{"compound": "NbPdSi", "space_group": "Pnma, orthorhombic", "method": "r²SCAN+rVV10", "ΔHf [eV per atom]": -0.7}
{"compound": "WTeSe", "space_group": "P31c, trigonal", "method": "rev-vdW-DF2", "ΔHf [eV per atom]": -0.3}
{"compound": "GdGe39AsSe32S7", "space_group": "P1, triclinic", "method": "DFT (r2SCAN)", "ΔHf [eV per atom]": -0.2}
{"compound": "Na3Cu26", "space_group": "P4/mmm", "method": "r²SCAN+rVV10", "ΔHf [eV per atom]": 0.1}
{"compound": "WMo2O8", "space_group": "C2/m", "method": "r²SCAN+U+rVV10", "ΔHf [eV per atom]": -1.9}
{"compound": "Li3LaAs2", "space_group": "P-3m1", "method": "DFT (r2SCAN)", "ΔHf [eV per atom]": -1.2}
{"compound": "Rb2Co3Ga13", "space_group": "Pmma, orthorhombic", "method": "r²SCAN+rVV10", "ΔHf [eV per atom]": -0.2}
{"compound": "W2NiRu", "space_group": "I4/mmm", "method": "DFT (r2SCAN)", "ΔHf [eV per atom]": 0.0}
{"compound": "RbHfON", "space_group": "R3m, rhombohedral", "method": "r²SCAN+rVV10", "ΔHf [eV per atom]": -2.1}
{"compound": "MgHg2CdGe2Si2P8", "space_group": "P1, triclinic", "method": "DFT (r2SCAN)", "ΔHf [eV per atom]": -0.2}
{"compound": "Mn2AgAl", "space_group": "P4/mmm, tetragonal", "method": "DFT (r2SCAN)", "ΔHf [eV per atom]": -0.1}
{"compound": "Sm2Tc3Ga", "space_group": "P63/mmc, hexagonal", "method": "DFT-PBEsol", "ΔHf [eV per atom]": -0.2}
{"compound": "YMg7", "space_group": "P-43m", "method": "DFT (r2SCAN)", "ΔHf [eV per atom]": 0.0}
{"compound": "MnAlN2", "space_group": "I-42d", "method": "r²SCANh", "ΔHf [eV per atom]": -0.9}
{"compound": "FeAl5B3As8O32(AsO4)", "space_group": "C2, monoclinic", "method": "r²SCAN+U", "ΔHf [eV per atom]": -2.0}
{"compound": "Th2BCl2", "space_group": "R-3m, rhombohedral", "method": "r²SCAN+rVV10", "ΔHf [eV per atom]": -1.5}